[DFT-PBEsol] NbTaN₂ (space group Imm2): density of states within about 0.4 eV of the Fermi level = 0.118 states/eV per atom, energy relative to the P-6m2 order with 25% unlike pairs = 0.466 meV/atom
[LDA (VWN)] InVTe4 (space group P-6m2), no spin (remark: doubtful): density of states within about 0.4 eV of the Fermi level = 0.794 states/eV per atom